Within PBE0-D3(BJ)//ωB97X-D3(BJ), the gas-phase dissociative ionization e⁻ + Ni(C2H4) → Ni⁺ + C2H4 + 2 e⁻ (remark: not checked against measurements) is found to have a thermochemical threshold Eth(0 K) of 8.86 eV.

Within ωB97M(2) with measured sublimation enthalpies and rev-vdW-DF2's formation energy of the solid, the reaction Ti(CH3CH(CH3)O)4(g) + 3 Al(CH3)3(g) → Al3Ti(s) + 4 CH3C(CH3)O(g) + 3 CH3CCH(g) + 19/2 H2(g) (remark: the same calculation in ωB97M-V missed its lab check) is found to have a ΔH_rxn(298 K) of 12.87 eV.

Within DFT-r2SCAN, a cubic NaCl(211) slab (Fm-3m) (Na site 0.83 Å under the highest surface atom, stepped slab, 16.0 Å thick, 7.92 × 9.69 Å² cell) is found to have a net Bader charge of 0.89 e and a d_min(Na-Cl) of 2.682 Å.

Within rev-vdW-DF2, Cl atom transfer from adsorbed SiCl2N(CH3)2 to the Si-terminated NbSi2(10-12) surface, leaving SiClN(CH3)2* is found to have a Si–Cl distance in the transition state, breaking bond of 2.69 Å, an imaginary frequency of the transition state (magnitude, rigid slab) of 96 cm-1, a net Bader charge of the adsorbate at the transition state of -0.88 e and a zero-point energy contribution to the forward activation barrier of -0.03 eV.

Within optB88-vdW//rev-vdW-DF2, the reaction CN* → C* + N* on Si-terminated TaSi2(10-12) (remark: not checked against measurements; the surface itself rearranges) is found to have a reaction energy at infinite separation of the adsorbed species of -0.63 eV.

Within HSE06 on r2SCAN geometries, the recoil ejection of SiH3 from the surface of surface formed when 13.5 H atoms per nm² are added to clean Si(100) with p(2×2) dimer buckling (SiH3 recoiling as a unit along the outward normal, bound to the surface by 1 Si–Si bond, its Si initially 0.90 Å below the uppermost atom, 1.18 nm² supercell at 0 K) (remark: the same calculation in r2SCAN missed its lab check on differences between elements' cohesive energies) is found to have an energy to remove a neutral SiH3 fragment to infinity without any relaxation of 2.98 eV.

The reaction Si-Si + HF → Si-F + H-Si of one molecule with one Si-Si bond in H12Si108 model of a-Si:H with 10% H (at one 2.45 Å bond picked for a low transition state, with the attacked Si bonded to 4 Si, and the leaving Si to 4 Si at angles of 102°, 114° and 118° to the bond, with the molecule beside it, before it reacts) was studied in r2SCAN+rVV10 (remark: a learned potential made the glass), where its distance d between the Si at the site of attack and the leaving Si equals 2.44 Å, its Si···F separation of the attacked centre and the guest molecule's F equals 3.46 Å, its distance between the attacking molecule's fluorine and the transferring hydrogen equals 0.96 Å and its Si(leaving)–H(transferred) distance equals 3.79 Å.

Cu_Si in zincblende GeSi was studied in DD-RSH-CAM (remark: less sure for a partly filled d or f shell; a lower state may be missing; this method missed its lab check), where its transition level ε(0/-) measured from the VBM equals 0.37 eV and its transition level ε(0/-) measured down from the CBM equals 0.64 eV.